* AgGa₃Al₄ (Imm2, No. 44): r2SCAN interband ε2 (0.5 eV) 254, interband ε2 (0.75 eV) 137, interband ε2 (1 eV) 94, interband ε2 (1.25 eV) 63, interband ε2 (1.5 eV) 45, interband ε2 (2 eV) 23
* La₃YBi₅ (P6₃/mcm, No. 193): r²SCAN+rVV10 interband ε2 (0.5 eV) 22, interband ε2 (0.75 eV) 22, interband ε2 (1 eV) 11, interband ε2 (1.25 eV) 12, interband ε2 (1.5 eV) 18, interband ε2 (2 eV) 20
* La2MgCSb (P4/mmm): r2SCAN interband ε2 (3 eV) 10, interband ε2 (5 eV) 9.0
* AuSb₂As₂ (C2/m, No. 12): r²SCAN+rVV10 interband ε2 (3 eV) 14, interband ε2 (5 eV) 3.3
* Sc₃Pt₄In (Pmma, No. 51): r2SCAN interband ε2 (0.5 eV) 97, interband ε2 (0.75 eV) 45, interband ε2 (1 eV) 33, interband ε2 (1.25 eV) 16, interband ε2 (1.5 eV) 9.1, interband ε2 (2 eV) 5.5
* Hf₆Ni₇Ga₁₆ (Fm3̄m, No. 225): r2SCAN interband ε2 (3 eV) 14, interband ε2 (5 eV) 13
* Ba₂ZnAl₂ (Immm, No. 71): r2SCAN interband ε2 (0.5 eV) 32, interband ε2 (0.75 eV) 17, interband ε2 (1 eV) 15, interband ε2 (1.25 eV) 13, interband ε2 (1.5 eV) 15, interband ε2 (2 eV) 13
* K₃LiZn₂F₉ (P3̄m1, No. 164): r2SCAN interband ε2 (0.5 eV) 12, interband ε2 (0.75 eV) 4.7, interband ε2 (1 eV) 2.3, interband ε2 (1.25 eV) 1.2, interband ε2 (1.5 eV) 0.90, interband ε2 (2 eV) 0.20
* Nb₃Se₃S (P6₃/m, No. 176): r2SCAN interband ε2 (0.5 eV) 13, interband ε2 (0.75 eV) 4.7, interband ε2 (1 eV) 6.7, interband ε2 (1.25 eV) 19, interband ε2 (1.5 eV) 16, interband ε2 (2 eV) 15
* Zr₄PdPt (P4/mcc, No. 124): r2SCAN interband ε2 (0.5 eV) 128, interband ε2 (0.75 eV) 76, interband ε2 (1 eV) 53, interband ε2 (1.25 eV) 40, interband ε2 (1.5 eV) 31, interband ε2 (2 eV) 21
* La₈AuGa₂ (C2/m, No. 12): r2SCAN interband ε2 (3 eV) 10, interband ε2 (5 eV) 5.0
* Ca₂ZnIn₈ (P4/mmm, No. 123): r2SCAN interband ε2 (0.5 eV) 160, interband ε2 (0.75 eV) 82, interband ε2 (1 eV) 53, interband ε2 (1.25 eV) 47, interband ε2 (1.5 eV) 32, interband ε2 (2 eV) 16
* CaSc₅Au₆ (Immm, No. 71): r2SCAN interband ε2 (3 eV) 7.7, interband ε2 (5 eV) 6.5
* Zr₂Cu₅Zn₁₂ (R3̄m, No. 166): r2SCAN interband ε2 (3 eV) 12, interband ε2 (5 eV) 7.7
* Mg₄Pd₅Ga (P4/mmm, No. 123): r2SCAN interband ε2 (3 eV) 6.6, interband ε2 (5 eV) 5.3
* VCu3Zn2 (P4/mmm): r2SCAN interband ε2 (0.5 eV) 91, interband ε2 (0.75 eV) 48, interband ε2 (1 eV) 44, interband ε2 (1.25 eV) 35, interband ε2 (1.5 eV) 22, interband ε2 (2 eV) 16
* LaScMg₆ (P4/mmm, No. 123): r2SCAN interband ε2 (3 eV) 10, interband ε2 (5 eV) 5.4
* BiUTe (P4/nmm, No. 129): r²SCAN+rVV10 interband ε2 (0.5 eV) 26, interband ε2 (0.75 eV) 36, interband ε2 (1 eV) 23, interband ε2 (1.25 eV) 8.8, interband ε2 (1.5 eV) 7.0, interband ε2 (2 eV) 5.2
* NiRh₂S₂ (Ibam, No. 72): r2SCAN interband ε2 (3 eV) 16, interband ε2 (5 eV) 4.9
* CaZn₃Al (I4mm, No. 107): r2SCAN interband ε2 (0.5 eV) 40, interband ε2 (0.75 eV) 29, interband ε2 (1 eV) 23, interband ε2 (1.25 eV) 20, interband ε2 (1.5 eV) 18, interband ε2 (2 eV) 12
* LaPdAl (P6̄2m, No. 189): r2SCAN interband ε2 (3 eV) 11, interband ε2 (5 eV) 8.2
* MgAg₂ (Cmcm, No. 63): r2SCAN interband ε2 (0.5 eV) 51, interband ε2 (0.75 eV) 49, interband ε2 (1 eV) 25, interband ε2 (1.25 eV) 16, interband ε2 (1.5 eV) 9.7, interband ε2 (2 eV) 3.8
* Pd₃ScO₆ (Cmmm, No. 65): r2SCAN interband ε2 (0.5 eV) 13, interband ε2 (0.75 eV) 3.2, interband ε2 (1 eV) 3.8, interband ε2 (1.25 eV) 2.2, interband ε2 (1.5 eV) 4.0, interband ε2 (2 eV) 11
* CaSc₃Pd₈ (R3m, No. 160): r2SCAN interband ε2 (3 eV) 12, interband ε2 (5 eV) 6.7